formula & symmetry & case & method & energy relative to the unstrained cell [meV/atom] & mean in-plane stress, positive in tension [GPa] \\
\hline
CsPbBr3 & R-3c & +1.5% biaxial strain in the (0001) plane & MACE-MPA-0+D3(BJ) (machine-learned potential) & 1.879 & 0.496 \\
SrZrSi2O7 & C2 & +2% equibiaxial strain in (001) & rigid-ion Morse (force field) & 6.422 & 3.916 \\